Computed values

CF3CO* dissociation to CF2CO* + F* at the (0001) surface of ruthenium
functional: optB88-vdW//rev-vdW-DF2
remark: not checked against measurements
Δ_rE for separately adsorbed species: -0.47 eV

surface reaction of acac ligands with adsorbed HCOOH to adsorbed Hacac and HCOO on Mo(111), Hacac: acetylacetone (enol), acac: acetylacetonate
functional: RPBE//rev-vdW-DF2
remark: not checked against measurements
Δ_rE for separately adsorbed species: -0.01 eV

reaction Rh(EtCp)(cod)* + H* → Rh(cod)* + EtCpH* on Rh(211), EtCpH: 1-ethylcyclopentadiene, cod: 1,5-cyclooctadiene
functional: optB88-vdW//rev-vdW-DF2
remark: this method puts whole depositions too far uphill
Δ_rE for separately adsorbed species: -1.51 eV